* Si vacancy near the interface in a HfO2/SiO2/Si(110) stack, 2.7 Å into the Si from interface 4, the lower (110) face of Si against SiO2, at a site bonded to 4 Si: hybrid DFT (HSE06) (remark: one site in one model; a nearby site is lower; a lower state of another sort isn't counted; not converged with the cell's size; this method missed its lab check; includes rebonding) optical (vertical) transition level ε_opt(0→+1) above the valence band edge of Si -0.17 eV, reorganization energy in the final charge state, q = 0 → +1 0.54 eV, offset ΔQ of the potential energy minima in the configuration coordinate diagram, +1/0 12.7 amu^½ Å
* interstitial H near the interface of Si2N2O on Si(001), 8.4 Å into the Si from interface 1, bonded to 2 Si at charge +1, bonded to 1 Si at charge -1: hybrid DFT (HSE06) (remark: one site in one model; a metastable level; this method missed its lab check) optical (vertical) transition level ε_opt(0→+1) above the valence band edge of Si 0.90 eV, reorganization energy in the final charge state, q = 0 → +1 0.07 eV, offset ΔQ of the potential energy minima in the configuration coordinate diagram, +1/0 0.9 amu^½ Å